Simulation summary

Rb3Tl4Cl8 (space group C2/m)
functional: r2SCAN+rVV10
cell volume per atom: 35.2 Å³/atom